Formula, System, Functional, Average volume per atom [Å³/atom]
zinc-blende SnGe, under an applied pressure of 4 GPa, vdW-DF-C09, 27.4